{"compound": "Ga2PAs", "space_group": "Pmn21", "system": "(100) face, 7.9 Å film", "method": "MACE-MPA-0 (machine-learned potential)", "surface energy per unit area [J/m2]": 0.63}
{"compound": "GaAlAsSb", "space_group": "P3m1", "system": "(11-20) face, 8.4 Å film", "method": "PET-OMAD-S (machine-learned potential)", "surface energy per unit area [J/m2]": 0.54}
{"compound": "Na3HF2", "space_group": "C2/m", "system": "(100) surface, 10.0 Å film", "method": "PET-OMat-S (machine-learned potential)", "surface energy per unit area [J/m2]": 0.54}
{"compound": "chalcopyrite copper indium diselenide", "space_group": "I-42d", "system": "(110) face, 8.3 Å film", "method": "PBE+D4", "remark": "doubtful: it includes the strain energy of another functional's geometry", "surface energy per unit area [J/m2]": 0.54}
{"compound": "Cr3Fe2", "space_group": "C2/m", "system": "(100) face, 5.7 Å film", "method": "LDA", "surface energy per unit area [J/m2]": 3.69}
{"compound": "cubic lutetium dihydride", "system": "(111) face, 14.5 Å film", "method": "PBE+D3", "remark": "doubtful: it includes the strain energy of another functional's geometry", "surface energy per unit area [J/m2]": 1.24}
{"compound": "copper", "system": "(111) face, 10.3 Å film", "method": "PET-MAD-S 1.6 (machine-learned potential)", "surface energy per unit area [J/m2]": 1.59, "lab value": "Cu (Fm-3m): mean surface energy = 1.72 J/m² (solid at melting point)"}
{"compound": "PtNiSi2", "space_group": "Pmn21", "system": "(100) face, 3.5 Å film", "method": "CHGNet 0.3.0 (machine-learned potential)", "surface energy per unit area [J/m2]": 0.93}
{"compound": "GaAl4Sb5", "space_group": "R3m", "system": "(11-20) face, 4.4 Å film", "method": "PBE", "surface energy per unit area [J/m2]": 0.43}
{"compound": "AlTaCSi", "space_group": "R3m", "system": "(11-20) face, 7.6 Å film", "method": "AM05", "remark": "doubtful: it includes the strain energy of another functional's geometry", "surface energy per unit area [J/m2]": 2.18}
{"compound": "TaNbC2", "space_group": "P-6m2", "system": "(11-20) face, 9.2 Å film", "method": "PBEsol", "surface energy per unit area [J/m2]": 2.47}
{"compound": "In2GaPAs2", "space_group": "P3m1", "system": "(11-20) face, 6.3 Å film", "method": "r2SCAN", "remark": "doubtful: it includes the strain energy of another functional's geometry", "surface energy per unit area [J/m2]": 0.62}